W(110) (clean surface), N atom (bonded to 2 C and Si, and to W of the surface) of intact adsorbed trimethyl(pyrrolidino)silane, adsorbate coverage of 0.88 per nm² / r2SCAN+rVV10 / d(N–C) 1.51 Å / d(N–Si) 1.82 Å / interatomic distance of the N-W bond (adsorbate to substrate) 2.48 Å / Δz above the uppermost heavy atom of the adsorbate-free surface 2.6 Å